Compound, Space group, System, Theory, Result
Pt2Fe3, C2/m, on the lattice of Mn2Fe3, PBE, density of states at the Fermi level 1.125 states/eV per atom; DOS spin polarization near EF 27.70 %; largest local magnetic moment (spin contribution) 2.302 μ_B
Ti4Si3Ge, "P2/m, #10", -, PBEsol, formation energy per atom -0.6 eV per atom